{"formula": "K4PH", "sg": "C2/c", "xc": "r2SCAN+SOC", "valence spin splitting [meV]": 0.00, "valence spin splitting coefficient α [eV Å]": 0.00, "conduction spin splitting [meV]": 0.00, "conduction spin splitting coefficient α [eV Å]": 0.00}